Computed values

With r2SCAN with HSE06 band edges, we obtain for substitutional lithium on the zinc site in Al1 Ga1 O4 Zn1 [Imma] (remark: further charges may be stable) a unpaired electrons (charge 0) of 1 and a unpaired electrons (charge -1) of 0.00. Calculations on Sb on Sn's site in SnS2 [Fd-3m] with r2SCAN with HSE06 band edges yield a unpaired electrons (charge +1) of 0.00, a unpaired electrons (charge 0) of 1 and a unpaired electrons (charge -1) of 0.00.